First-principles data

AlGaN2 [P3m1], (11-20)-oriented surface, 9.4 Å film | PBE+D3 (remark: doubtful: it includes the strain energy of another functional's geometry) | E_surf: 2.26 J/m^2
MgO3Sn2 [P21/m] | DFT (PBE) | V/N: 15.5 Å3/atom
YLuAsBi [R3m], (11-20) surface, 6.3 Å film | DFT (PBE) (remark: doubtful: the gap is so narrow that the bands may be crossed or inverted) | calculated minimum direct band gap: 0.055 eV
MgO [F-43m], (110)-oriented surface, 9.8 Å film | DFT (PBEsol) | calculated minimum direct band gap: 3.035 eV; vs lab value: bulk MgO (Fm-3m): band gap = 7.7 eV (direct, optical)
Ba4Ge2SSe4Te3 [Pm] | RPBE (remark: doubtful: it includes the strain energy of another functional's geometry) | ΔEf: -1.22 eV per atom
InGaO3 [R3c] | DFT (PBEsol) | volumetric mass density: 6.981 g cm⁻³ | mean nearest-neighbour distance: 1.979 angstrom | lattice parameter along the a axis: 5.268 angstrom | unit-cell parameter c: 13.81 angstrom | average bond length from In to its 6 closest atoms: 2.184 angstrom | average bond length from Ga to its 6 closest atoms: 2.025 angstrom
AlTa, (110)-oriented film, about 12 Å thick ({100} on the underlying cubic axes) | DFT (PBEsol) | lattice parameter along the a axis: 3.972 angstrom | b-axis lattice constant: 4.160 angstrom | mean nearest-neighbour distance: 2.779 angstrom | thickness excluding van der Waals radii: 9.950 angstrom
BiSb3Te6 [Pm] | PBE+D3(BJ) | V/N: 32.1 Å3/atom
CrLi2O4 [Cmcm], vanadium at the chromium position, 12.5% V | r2SCAN meta-GGA | calculated width of the largest electronic gap close to EF: 2.562 eV | calculated ε(lowest unoccupied) − ε(highest occupied): 0.063 eV
Cd4SSeTe2 [R3m] | DFT (PBEsol) | GH: 14.50 GPa | Young's modulus (Voigt–Reuss–Hill average): 39.47 GPa | second-order elastic constant C11: 70.26 GPa | second-order elastic constant C12: 36.94 GPa | second-order elastic constant C13: 33.45 GPa | second-order elastic constant C33: 76.78 GPa
S4Ta2Zn [P-3m1], nickel at the zinc position (NiZn), 1 in 4 | PBE+D3(BJ) | ΔE_sub: -0.40 eV
monoclinic O2Zr, (010)-oriented surface, 7.9 Å film | DFT-LDA | valence band maximum below the vacuum level: 3.89 eV